Simulation summary

* Mg₅Rh₆V (010) (Cmmm), 12.9 Å thick layer: r2SCAN+rVV10 density of states within about 0.2 eV of the Fermi energy 0.430 states/eV per atom
* LaPtAuGa2 (P4/nmm), (110) surface, 6.6 Å film: WC density of states within about 0.2 eV of the Fermi energy 0.694 states/eV per atom
* Pt6Ni5Si (Cmmm), (010) surface, 11.5 Å film: r2SCAN+rVV10 density of states within about 0.2 eV of the Fermi energy 0.956 states/eV per atom, degree of spin polarisation around E_F -60.21 %, highest spin moment of any atom 1.075 Bohr magnetons
* PtRh₃ (100) (I4/mmm), 7.6 Å thick layer: vdW-DF-C09 density of states within about 0.2 eV of the Fermi energy 1.785 states/eV per atom
* CoNiRu (100) (I4mm), 10.2 Å thick layer: r2SCAN meta-GGA density of states within about 0.2 eV of the Fermi energy 0.969 states/eV per atom, degree of spin polarisation around E_F -23.52 %, highest spin moment of any atom 2.118 Bohr magnetons
* MgNiSi (100) (P4/nmm), 7.7 Å thick layer: r2SCAN+rVV10 density of states within about 0.2 eV of the Fermi energy 0.419 states/eV per atom
* LaNiO₄Sr (100) (I4mm), 9.5 Å thick layer: r2SCAN meta-GGA density of states within about 0.2 eV of the Fermi energy 0.163 states/eV per atom, highest spin moment of any atom 1.306 Bohr magnetons
* As₂CuHf₆ (10-10) (P-62m), 12.7 Å thick layer: DFT (PBEsol) density of states within about 0.2 eV of the Fermi energy 0.907 states/eV per atom
* Co₃Ni (Pm-3m): DFT-LDA density of states within about 0.2 eV of the Fermi energy 1.122 states/eV per atom, degree of spin polarisation around E_F -69.58 %, highest spin moment of any atom 1.587 Bohr magnetons
* Co₂PdSc₃ (P4/mmm): BEEF-vdW density of states within about 0.2 eV of the Fermi energy 0.421 states/eV per atom, degree of spin polarisation around E_F 38.52 %, highest spin moment of any atom 0.846 Bohr magnetons
* GeSi₃TiZr (100) (C2), 6.5 Å thick layer: r2SCAN meta-GGA density of states within about 0.2 eV of the Fermi energy 0.548 states/eV per atom
* C₄Nb₂Ti₃ (001) (C2/m), 13.1 Å thick layer: r2SCAN meta-GGA density of states within about 0.2 eV of the Fermi energy 0.501 states/eV per atom
* ScHfNi (Pnma), (001) surface, 15.3 Å film: optB86b-vdW density of states within about 0.2 eV of the Fermi energy 0.957 states/eV per atom
* LaRh₂ (10-10) (P6₃/mmc), 9.3 Å thick layer: r2SCAN meta-GGA density of states within about 0.2 eV of the Fermi energy 0.864 states/eV per atom
* Mg3Au2Zn2 (Cmmm): DFT (PBEsol) density of states within about 0.2 eV of the Fermi energy 0.276 states/eV per atom, Voigt–Reuss–Hill shear modulus 32.26 GPa, E_VRH 85.50 GPa, VRH Poisson's ratio 0.325, longitudinal wave velocity of the polycrystalline aggregate 3.852 km/s, polycrystalline transverse sound velocity 1.961 km/s
* Co₂NiTa (100) (I-4m2), 3.6 Å thick layer: PBEsol+SOC density of states within about 0.2 eV of the Fermi energy 1.233 states/eV per atom, highest spin moment of any atom 0.760 Bohr magnetons, max. abs. orbital moment on a single atom 0.032 Bohr magnetons
* AlCu₂Ta (110) (P4mm), 9.9 Å thick layer: HISS density of states within about 0.2 eV of the Fermi energy 0.418 states/eV per atom
* AlRh₅Ti₄ (101) (P4/mmm), 8.6 Å thick layer: r2SCAN meta-GGA density of states within about 0.2 eV of the Fermi energy 0.734 states/eV per atom
* CHfNNb (11-20) (P3m1), 7.8 Å thick layer: HSE06 hybrid DFT density of states within about 0.2 eV of the Fermi energy 0.338 states/eV per atom
* Co₇Ti₂ (001) (Fmmm), 17.4 Å thick layer: DFT (PBEsol) density of states within about 0.2 eV of the Fermi energy 1.327 states/eV per atom, degree of spin polarisation around E_F -48.44 %, highest spin moment of any atom 1.565 Bohr magnetons
* PtRhTiZn (100) (I-4m2), 6.0 Å thick layer: DFT (PBEsol) density of states within about 0.2 eV of the Fermi energy 0.910 states/eV per atom
* Ba₂O₆SrTa (010) (C2/m), 6.0 Å thick layer: HISS density of states within about 0.2 eV of the Fermi energy 0.638 states/eV per atom
* PtZn3 (Pmmn): r2SCAN meta-GGA density of states within about 0.2 eV of the Fermi energy 0.267 states/eV per atom
* AgCuAl3 (I4mm), (110) surface, 7.9 Å film: PBEsol+D3(BJ) density of states within about 0.2 eV of the Fermi energy 0.457 states/eV per atom